DFT results

When AlBe2AgTe4 (space group Pmn21) is calculated with r2SCAN+rVV10, the net spin moment is 0.0 Bohr magnetons per atom. We ran DFT (r2SCAN) on SrFeO4 (space group Pnma) and found that its computed smallest valence-to-conduction band separation at the same k-point is 1.60 eV. When the (101) surface plane of LiCaCdBF8 (space group I-4m2) is calculated with DFT (r2SCAN), the surface formation energy is 0.6 J/m². We ran r2SCAN+U on W12CrY11O48 (space group P2/m) and found that its bulk elastic modulus is 195 GPa. We ran r2SCAN+rVV10 on the (10-2) surface plane of TaSe3 (space group P21/m) (remark: perhaps lowered by a distortion) and found that its surface formation energy is 0.3 J/m². When Sc2Ca2O5 (space group Cmcm) is calculated with DFT (r2SCAN), the energy of the self-trapped hole level above the valence band maximum is 1.79 eV. We ran DFT (r2SCAN) on SnO2 (space group Pbcn) and found that its computed bandgap is 2.0 eV. As measured, SnO2 (P42/mnm) has a band gap of 3.6 eV (n-type). When Hg3(BF4)AsTe (space group P3m1) is calculated with r2SCAN+rVV10, the G is 7 GPa and the Young's modulus is 20 GPa. When ThY6CaC10 (space group Pm) is calculated with DFT (r2SCAN), the net spin moment is 0.0 Bohr magnetons per atom. We ran DFT (r2SCAN) on Hf29FeN40 (space group C2/m) and found that its maximum on-site magnetic moment is 3.21 Bohr magnetons, its μ_0M_s is 0.00 T and its ferromagnetic stabilization energy relative to the lowest competing magnetic order is -2 meV per magnetic atom. When Fe7Au2Al (space group Pmma) is calculated with DFT (r2SCAN) (remark: the magnetic order is undecided), the net spin moment is 1.9 Bohr magnetons per atom. We ran band alignment in G0W0 (on r2SCAN's bands) on the (01-2) surface plane of GaInNa2Ge4N8 (space group P1) (remark: from the mean of two faces 0.8 eV apart; a learned potential puts a cut that couldn't be used 0.22 J/m² lower) and found that its E_vac − E_VBM at the G0W0 level is 6.80 eV, its electron affinity from one-shot GW is 3.67 eV, its E_CBM − E(H⁺/H₂) at pH 7 (G0W0, vacuum energy scale) is 0.35 eV, its G0W0 driving force for oxygen evolution at pH 7 is 1.54 eV and its lower of the G0W0 driving forces for HER and OER on the most stable facet at pH 7 is 0.35 eV. We ran r2SCAN0 on Sc5CdLu5SiO18 (space group Pc) and found that its computed bandgap is 5.8 eV. We ran r2SCAN+rVV10 on NaBiTeSe (space group R3m) and found that its net spin moment is 0.0 Bohr magnetons per atom. We ran hybrid DFT (HSE06) on B2S3 (space group Cc) and found that its computed bandgap is 3.0 eV. Experimentally, B2S3 (phase not stated) has a band gap of 3.7 eV. When Zn7PdSb16F64 (space group C2/m) is calculated with rev-vdW-DF2, the theoretical density is 4.71 g/cm³ and the energy relative to competing phases is 36 meV atom⁻¹.